MoSAt (space group F4̄3m); r2SCAN+rVV10 shifted to the HSE06 gap; absorption coefficient at 589 nm from direct transitions: 4.2 per μm; limiting efficiency of a 0.5-micrometre-thick solar cell based on the direct absorption spectrum: 15.1 %
L21 Fe₂NbAl; r2SCAN shifted to the HSE06 gap; absorption coefficient at 589 nm from direct transitions: 34 per μm; limiting efficiency of a 0.5-micrometre-thick solar cell based on the direct absorption spectrum: 31.6 %
InMo₄S₈ (space group F4̄3m); r2SCAN shifted to the HSE06 gap; absorption coefficient at 589 nm from direct transitions: 5.3 per μm; limiting efficiency of a 0.5-micrometre-thick solar cell based on the direct absorption spectrum: 23.1 %
Ba₄GeP₄ (space group P4̄3n); r2SCAN+rVV10 shifted to the HSE06 gap; absorption coefficient at 589 nm from direct transitions: 12 per μm; limiting efficiency of a 0.5-micrometre-thick solar cell based on the direct absorption spectrum: 27.9 %
half-Heusler VRuSb (space group F4̄3m); r2SCAN shifted to the HSE06 gap; absorption coefficient at 589 nm from direct transitions: 79 per μm; limiting efficiency of a 0.5-micrometre-thick solar cell based on the direct absorption spectrum: 16.6 %
Fr2KPbF6 (space group Fm-3m); r2SCAN shifted to the HSE06 gap; absorption coefficient at 589 nm from direct transitions: 0.00 per μm; limiting efficiency of a 0.5-micrometre-thick solar cell based on the direct absorption spectrum: 4.0 %
ordered CdTe₀.₇₅Se₀.₂₅ (space group P4̄3m); r2SCAN+rVV10 shifted to the HSE06 gap; absorption coefficient at 589 nm from direct transitions: 5.3 per μm; limiting efficiency of a 0.5-micrometre-thick solar cell based on the direct absorption spectrum: 31.0 %
In₄SnSe₄ (space group Pa3̄); r2SCAN+rVV10 shifted to the HSE06 gap; absorption coefficient at 589 nm from direct transitions: 4.3 per μm; limiting efficiency of a 0.5-micrometre-thick solar cell based on the direct absorption spectrum: 27.1 %
strontium polonide (SrPo) (space group Fm3̄m); r2SCAN shifted to the HSE06 gap+SOC; absorption coefficient at 589 nm from direct transitions: 3.4 per μm; limiting efficiency of a 0.5-micrometre-thick solar cell based on the direct absorption spectrum: 21.6 %
Fr₂CuAsBr₆ (space group Fm3̄m); r2SCAN+rVV10 shifted to the HSE06 gap; absorption coefficient at 589 nm from direct transitions: 0.00 per μm; limiting efficiency of a 0.5-micrometre-thick solar cell based on the direct absorption spectrum: 5.2 %
Ag₃InHfTe₄ (space group P4̄3m); r2SCAN+rVV10 shifted to the HSE06 gap; absorption coefficient at 589 nm from direct transitions: 1.1 per μm; limiting efficiency of a 0.5-micrometre-thick solar cell based on the direct absorption spectrum: 19.8 %
TaMnIrGa (space group F4̄3m); r2SCAN shifted to the HSE06 gap; absorption coefficient at 589 nm from direct transitions: 6.9 per μm; limiting efficiency of a 0.5-micrometre-thick solar cell based on the direct absorption spectrum: 9.2 %
KRaAmWO6 (space group F-43m); r2SCAN shifted to the HSE06 gap; absorption coefficient at 589 nm from direct transitions: 0.00 per μm; limiting efficiency of a 0.5-micrometre-thick solar cell based on the direct absorption spectrum: 12.7 %
Rb₂HgPdF₆ (space group Fm3̄m); r2SCAN shifted to the HSE06 gap; absorption coefficient at 589 nm from direct transitions: 0.00 per μm; limiting efficiency of a 0.5-micrometre-thick solar cell based on the direct absorption spectrum: 4.6 %
Hg₂Nb₂O₇ pyrochlore; r2SCAN shifted to the HSE06 gap; absorption coefficient at 589 nm from direct transitions: 0.00 per μm; limiting efficiency of a 0.5-micrometre-thick solar cell based on the direct absorption spectrum: 6.4 %
MgTiIr₂ (space group Fm3̄m); r2SCAN shifted to the HSE06 gap; absorption coefficient at 589 nm from direct transitions: 93 per μm; limiting efficiency of a 0.5-micrometre-thick solar cell based on the direct absorption spectrum: 14.0 %
BaCaAuBi (space group F-43m); r2SCAN shifted to the HSE06 gap+SOC; absorption coefficient at 589 nm from direct transitions: 62 per μm; limiting efficiency of a 0.5-micrometre-thick solar cell based on the direct absorption spectrum: 12.3 %
pyrite-type nickel disulphide; r2SCAN shifted to the HSE06 gap; absorption coefficient at 589 nm from direct transitions: 0.00 per μm; limiting efficiency of a 0.5-micrometre-thick solar cell based on the direct absorption spectrum: 9.7 %
MnPuF6 (space group Fm-3m); r2SCAN+U shifted to the HSE06 gap; absorption coefficient at 589 nm from direct transitions: 0.00 per μm; limiting efficiency of a 0.5-micrometre-thick solar cell based on the direct absorption spectrum: 1.8 %
RaPo (space group Fm3̄m); r2SCAN shifted to the HSE06 gap+SOC; absorption coefficient at 589 nm from direct transitions: 9.9 per μm; limiting efficiency of a 0.5-micrometre-thick solar cell based on the direct absorption spectrum: 29.8 %
Ra₂CeUO₆ (space group Fm3̄m); r2SCAN+U shifted to the HSE06 gap; absorption coefficient at 589 nm from direct transitions: 0.00 per μm; limiting efficiency of a 0.5-micrometre-thick solar cell based on the direct absorption spectrum: 2.4 %
Na₃VSe₄ (space group P4̄3m); r2SCAN+rVV10 shifted to the HSE06 gap; absorption coefficient at 589 nm from direct transitions: 0.00 per μm; limiting efficiency of a 0.5-micrometre-thick solar cell based on the direct absorption spectrum: 5.6 %
Cs₂PaUS₆ (space group Fm3̄m); r2SCAN+rVV10 shifted to the HSE06 gap; absorption coefficient at 589 nm from direct transitions: 18 per μm; limiting efficiency of a 0.5-micrometre-thick solar cell based on the direct absorption spectrum: 29.7 %
Cs₂TlIrI₆ (space group Fm3̄m); r2SCAN shifted to the HSE06 gap+SOC; absorption coefficient at 589 nm from direct transitions: 3.3 per μm; limiting efficiency of a 0.5-micrometre-thick solar cell based on the direct absorption spectrum: 22.9 %
Rb4AgPu3O12 (space group Im-3m); r2SCAN shifted to the HSE06 gap; absorption coefficient at 589 nm from direct transitions: 0.00 per μm; limiting efficiency of a 0.5-micrometre-thick solar cell based on the direct absorption spectrum: 14.1 %
MgZrRhAl (space group F-43m); r2SCAN shifted to the HSE06 gap; absorption coefficient at 589 nm from direct transitions: 36 per μm; limiting efficiency of a 0.5-micrometre-thick solar cell based on the direct absorption spectrum: 14.0 %
RuSeS (space group P2₁3); r2SCAN shifted to the HSE06 gap; absorption coefficient at 589 nm from direct transitions: 0.81 per μm; limiting efficiency of a 0.5-micrometre-thick solar cell based on the direct absorption spectrum: 13.9 %
CoZr₆Cl₁₅ (space group Im3̄m); r2SCAN shifted to the HSE06 gap; absorption coefficient at 589 nm from direct transitions: 15 per μm; limiting efficiency of a 0.5-micrometre-thick solar cell based on the direct absorption spectrum: 25.1 %
CuCo₄InSe₈ (space group F4̄3m); r2SCAN shifted to the HSE06 gap; absorption coefficient at 589 nm from direct transitions: 28 per μm; limiting efficiency of a 0.5-micrometre-thick solar cell based on the direct absorption spectrum: 13.0 %
CuSc₅Se₈ (space group F4̄3m); r2SCAN shifted to the HSE06 gap; absorption coefficient at 589 nm from direct transitions: 1.7 per μm; limiting efficiency of a 0.5-micrometre-thick solar cell based on the direct absorption spectrum: 21.9 %
Cs₂Po (space group Fm3̄m); r2SCAN+rVV10 shifted to the HSE06 gap; absorption coefficient at 589 nm from direct transitions: 0.00 per μm; limiting efficiency of a 0.5-micrometre-thick solar cell based on the direct absorption spectrum: 8.2 %
Tl2YPuO6 (space group Fm-3m); r2SCAN shifted to the HSE06 gap; absorption coefficient at 589 nm from direct transitions: 2.0 per μm; limiting efficiency of a 0.5-micrometre-thick solar cell based on the direct absorption spectrum: 20.8 %